Simulation summary

[r2SCAN] K2GeH2 (01-2) (P-1, triclinic): work function φ = 1.9 eV
[r2SCAN] V4NiB4 (112) (C2/m, monoclinic), spin polarisation off: work function φ = 4.8 eV
[r2SCAN] Pt2Ga (111) (Fm-3m, cubic): work function φ = 5.2 eV
[r2SCAN] NaRuO2 (10-1) (C2/m, monoclinic): work function φ = 3.0 eV
[r2SCAN] LaLuWB6 (041) (Pbam, orthorhombic): work function φ = 3.4 eV
[r2SCAN] PdZnAs (100) (F-43m, cubic): work function φ = 4.7 eV
[r2SCAN+U] PtTiO4 (Cmmm), (100) surface: work function φ = 6.3 eV
[LDA] U8TiMo2Ru (112) (Pmmm, orthorhombic): work function φ = 4.1 eV
[r2SCAN] V2CH (P-3m1), (0001) surface: work function φ = 4.7 eV
[r2SCAN] ZrTa2N (P4/nmm), (001) surface: work function φ = 2.9 eV
[r2SCAN] Sc2NiS (010) (Cmcm, orthorhombic), spin polarisation off: work function φ = 3.3 eV
[r2SCAN] SrTaN2 (10-17) (R-3m, rhombohedral): work function φ = 2.6 eV